Calculated properties

the first intermediate in the aqueous cleavage of the Si-O bond of Si(OH)2F-OSiH3 (a cluster model of SiO2) by HF, 1 further explicit water, etchant at 1 mol/L, associative path; at this point: adduct / B3LYP-D4/C-PCM / Si–O(leaving group) distance 1.639 angstrom
second intermediate in the aqueous cleavage of the Si-O bond of Si(NH2)(OH)2-OSiH3 (a cluster model of silicon oxynitride) by OH⁻ with N(CH3)4⁺, 3 further explicit waters, etchant at 1 mol/L, its parts already together, associative path; at this point: adduct / B3LYP-D4/C-PCM / Si–O(leaving group) distance 1.744 angstrom
TS2 of the aqueous Si(OH)2F-OSi(OH)3 + H2O reaction (Si–O cleavage, cluster model of SiO2), 1 further explicit water, in pure water, associative path; at this point: 2 H transfers / B3LYP-D4/C-PCM / Si–O(leaving group) distance 1.765 angstrom / magnitude of the imaginary vibrational frequency 158 cm⁻¹
first transition state in the aqueous cleavage of the Si-O bond of Si(OH)2-O in the ring Si(OH)2O(SiH2O) (a cluster model of strained SiO2) by water (helped by NH3), 3 further explicit waters, etchant at 1 mol/L, associative path; at this point: Si-O forms and H transfer / B3LYP-D4/C-PCM / Si–O(leaving group) distance 1.699 angstrom / magnitude of the imaginary vibrational frequency 88 cm⁻¹ / d(Si–O) of the forming bond 2.453 angstrom / angle θ between the incipient bond and the bond to the leaving group (LG) 79 °
the intermediate in the aqueous cleavage of the Si-O bond of Si(OH)F2-OSiH3 (a cluster model of SiO2) by HF, 4 further explicit waters, etchant at 1 mol/L, associative path; at this point: adduct / B3LYP-D4/C-PCM / Si–O(leaving group) distance 1.670 angstrom
first intermediate along the pathway for aqueous Si–O cleavage by H3PO4 in SiO2 modeled as the Si(OH)3-OSi(OH)2F cluster, 3 further explicit waters, etchant at 1 mol/L, associative path; at this point: adduct / B3LYP-D4/C-PCM / Si–O(leaving group) distance 1.644 angstrom
the second intermediate in the aqueous cleavage of the Si-O bond of Si(NH2)2(OH)-OSiH3 (a cluster model of silicon oxynitride) by F⁻ with NH4⁺, 3 further explicit waters, etchant at 1 mol/L, its parts already together, associative path; at this point: adduct / B3LYP-D4/C-PCM / Si–O(leaving group) distance 1.656 angstrom
second transition state (TS2) in the mechanism by which HF cleaves the Si–O bond of Si(OH)2F-OSiH3 (a cluster representing SiO2) in water, 6 further explicit waters, etchant at 1 mol/L, associative path; at this point: H transfer / B3LYP-D4/C-PCM / Si–O(leaving group) distance 1.908 angstrom / magnitude of the imaginary vibrational frequency 273 cm⁻¹
third transition state in the aqueous cleavage of the Si-O bond of SiF3-OSiH3 (a cluster model of SiO2) by H2O2, with the O-O bond of H2O2 kept intact, 3 further explicit waters, etchant at 1 mol/L, associative path; at this point: Si-O forms and H transfer / B3LYP-D4/C-PCM / Si–O(leaving group) distance 1.791 angstrom / magnitude of the imaginary vibrational frequency 420 cm⁻¹ / d(Si–O) of the forming bond 2.383 angstrom / angle θ between the incipient bond and the bond to the leaving group (LG) 81 °
second transition state in the aqueous cleavage of the Si-O bond of SiF-O at a corner of the prism Si6O9, on the edge between its two triangles, whose other corners bear H (a cluster model of SiO2) by F⁻, 3 further explicit waters, etchant at 1 mol/L, associative path; at this point: Si-O forms / B3LYP-D4/C-PCM / Si–O(leaving group) distance 1.671 angstrom / magnitude of the imaginary vibrational frequency 74 cm⁻¹ / d(Si–O) of the forming bond 3.035 angstrom / angle θ between the incipient bond and the bond to the leaving group (LG) 177 °
intermediate for Si-O bond breaking in Si(OH)F2-OSiH3, a molecular cluster model of SiO2, under acid hydrolysis by H3O⁺ in water, no further explicit waters, etchant at 1 mol/L, associative path; at this point: adduct / B3LYP-D4/C-PCM / Si–O(leaving group) distance 1.837 angstrom
second intermediate in the aqueous cleavage of the Si-O bond of SiF3-OAl(OH)3⁻ (a cluster model of a silicate of Al) by water, 3 further explicit waters, in pure water, associative path; at this point: adduct / B3LYP-D4/C-PCM / Si–O(leaving group) distance 1.619 angstrom